DFT results

Crystal  Space group  System  Theory  Remark  Formation energy [eV/atom]
IrRh₃Pt₁₂  Imm2, orthorhombic  -  PBEsol  -  0.31
Ta₂MoSe₂Te₄  P3m1, trigonal  -  r2SCAN+rVV10  -  -0.43
CuVF₆  R-3, rhombohedral  -  PBEsol  -  -2.38
Pb3Hg4STe6  R3m  -  PET-OMAD-S (machine-learned potential)  -  -0.14
HfNb₂In  P4/mmm, tetragonal  -  SCAN  -  -0.14
AgCuSnTe3  P21/m  -  PET-OMAD-S (machine-learned potential)  -  -0.08
Mo₂CrPdN  P4/mmm, tetragonal  -  LDA  -  -0.34
Na₂LiSbTe₄  I-4, tetragonal  -  PBEsol  -  -0.45
Y₃Rh₂ZnIn₃  P-62m, hexagonal  -  PBEsol  -  -0.67
La₃CuZn₂CdSi₂  Amm2, orthorhombic  -  PBEsol  -  -0.48
Hf₂TiSiC₄  P3m1, trigonal  P3m1 order with 10% unlike pairs  r2SCAN  -  -0.36
La3YIn4  P4/mmm  -  PET-OMat-S (machine-learned potential)  -  -0.52
Pb2SnTiO6  R3m  -  LDA  doubtful: it includes the strain energy of another functional's geometry  -2.15
In₃GaPSb₃  Pm, monoclinic  -  r2SCAN  -  -0.24
SrCuSb  P6₃/mmc, hexagonal  -  PBEsol  -  -0.71
Mg3PdGa3Sn2  P-62m  -  PBEsol  -  -0.28